Computed values

Task: estimate the HSE result for H at an interstitial site in zincblende gallium phosphide (charge 0, spin 1/2, about C3v symmetry, nucleus: P with 4 Ga at 2.36 Å, 5.96 Å from the atom with the most spin, mean of 3 alike) (remark: this charge is never the stable one; the isotropic part lacks core polarization).
Answer: isotropic component of the phosphorus-31 hyperfine tensor 28.1 MHz and axial hyperfine parameter b of phosphorus-31 (with A∥ = a + 2b) 3.61 MHz

Task: estimate the r2SCAN on HSE06 geometries result for a defect pair of P replacing Si and H at an interstitial site in beta-silicon nitride in P63/m, no. 176 (charge -1, spin 1/2, about C1 symmetry, nucleus: P with 2 N at 1.74 to 1.76 Å, part of the defect and with the most spin) (remark: this charge is never the stable one; the isotropic part lacks core polarization).
Answer: isotropic component of the phosphorus-31 hyperfine tensor 423 MHz and axial hyperfine parameter b of phosphorus-31 (with A∥ = a + 2b) 270 MHz

Q: What does PBEsol on HSE06 geometries give for a P interstitial in zincblende indium phosphide in F-43m, no. 216 (charge 0, spin 1/2, about Cs symmetry, nucleus: P with 1 P at 2.13 Å and 3 In at 2.45 to 2.94 Å, part of the defect and with the most spin) (remark: the isotropic part lacks core polarization; in a test radical the isotropic part was over 25% off the all-electron value)?
A: The isotropic component of the phosphorus-31 hyperfine tensor is 54.4 MHz and the axial hyperfine parameter b of phosphorus-31 (with A∥ = a + 2b) is 166 MHz.